Simulation summary

SCAN+rVV10 gives BaInBi4 [F-43m, #216] a density of states within about 0.4 eV of the Fermi level of 0.441 states/eV per atom.

v2-sregTM predicts that Ag on the Ru site in Ta3Ru [P4/mmm, #123] (substituted fraction x = 1/8) has a density of states within about 0.4 eV of the Fermi level of 0.591 states/eV per atom.

r²SCAN predicts that P substituting for Si (site 5 of 7) in GeSi15 [R3] (1 in 30) has a density of states within about 0.4 eV of the Fermi level of 0.181 states/eV per atom.

SG4 predicts that In on the Al site (next to 4 Ag and 8 Al) in NiAgAl3 [I4mm, #107] (substituted fraction x = 1/15) has a density of states within about 0.4 eV of the Fermi level of 0.421 states/eV per atom.